DFT results

Sn5Ge5Si6 (Cm) by rev-vdW-DF2 (remark: doubtful: it includes the strain energy of another functional's geometry) → formation energy per atom 0.2 eV atom⁻¹
KAgF3 (Pm-3m) by SevenNet-l3i5 (machine-learned potential) → formation energy per atom -1.9 eV atom⁻¹